Computed values

crystal & symmetry & case & method & remark & surface energy [J/m2] \\
\hline
Zr2Hf5N2 & C2/m, no. 12 & (010) surface, 8.8 Å thick layer & PBEsol & - & 1.78 \\
SnPdZr & Pnma, no. 62 & (010) surface, 9.0 Å thick layer & MACE-MPA-0 (machine-learned potential) & doubtful & 1.30 \\
Ga2InRhSc4 & R-3m, no. 166 & (11-20) surface, 4.7 Å thick layer & optPBE-vdW & doubtful: it includes the strain energy of another functional's geometry & 1.11 \\
Si2CGe & C2/m, no. 12 & (010) surface, 7.0 Å thick layer & r2SCAN & doubtful: it includes the strain energy of another functional's geometry & 0.84 \\